Simulation summary

Al3YN4 in Cm, manganese dopant on an aluminum site (Mn_Al), atomically ordered alloy, substitution at the 2a Wyckoff site, 4 neighbouring N atoms, average site–N distance 1.95 Å by r2SCAN → Bader charge of the Mn atom (defect charge +3) 1.66 e, Bader charge of the Mn atom (defect charge +1) 1.56 e, Bader charge of the Mn atom (defect charge 0) 1.45 e, Bader charge of the Mn atom (defect charge -1) 1.25 e
AlSb in F-43m, interstitial Mn by r2SCAN+rVV10 (remark: the guest may have taken a host atom's site) → Bader charge of the Mn atom (defect charge -1) 0.27 e